Simulation summary

Calculations on MgSe (R3m) (uniaxially strained by +1.6% along [1-100], zero transverse strain) with HSE yield a theoretical band gap of 3.55 eV. When unstrained MgSe (zinc blende, F-43m) is measured, the band gap is 4.05 eV (300 K). With r²SCAN, we obtain for AlB4N5 (I-4) (at a pressure of 2 GPa) a lattice parameter a of 5.933 Å, a lattice constant c of 3.786 Å, a density ρ of 3.495 g/cc, an average nearest-neighbor distance of 1.594 Å, a minimum first-shell distance around N of 1.564 Å and a maximum first-shell N–neighbour separation r_max of 1.617 Å. Calculations on Ta6Ag3Au (Amm2) with EAM (force field) (remark: doubtful: it relaxed to a cell whose proportions differ from the given one's by over 8%) yield a polycrystalline transverse sound velocity of 1.770 km s⁻¹ and a Debye temperature derived from elastic moduli of 225.2 K. Calculations on Ni2RuIrSi2 (P4mm) with GGA-PBEsol yield an electronic density of states near the Fermi level (within about 0.4 eV) of 0.986 states/eV per atom, a spin polarization P close to the Fermi level of -2.20 %, a highest zone-center phonon frequency of the computed cell of 435.2 cm^-1 and a highest spin moment of any atom of 0.180 μ_B.